Calculated properties

M06-SX gives Cu1 Sb1 (P6_3/mmc) a DOS within ~0.2 eV of EF of 0.268 states/eV per atom and a Fermi velocity averaged over the Fermi surface of 10.41 10⁵ m/s.
LDA gives Mo1 V3 (P4/mmm) a DOS within ~0.2 eV of EF of 1.391 states/eV per atom and a Fermi velocity averaged over the Fermi surface of 3.895 10⁵ m/s.
WC gives ZrMo2N (P4/nmm) a DOS within ~0.2 eV of EF of 0.541 states/eV per atom.
vdW-DF-cx predicts that Se6 Sn1 Ta1 Ti1 (P3m1) (same cell size and shape as HfTaSnSe6) has a DOS within ~0.2 eV of EF of 0.374 states/eV per atom.